Computed values

diamond cubic silicon (No. 227), interstitial Sc atom (Sc_i), charge +1, spin 1, about C3v symmetry, nucleus: Si with 4 Si at 2.35 to 2.36 Å, 5.97 Å from the atom with the most spin, mean of 3 alike by PBEsol on HSE06 geometries (remark: the ground state is unsure; the isotropic part lacks core polarization) => isotropic hyperfine constant a(²⁹Si) -10.5 MHz, anisotropic part b of the silicon-29 hyperfine interaction (where A∥ = a + 2b) -0.18 MHz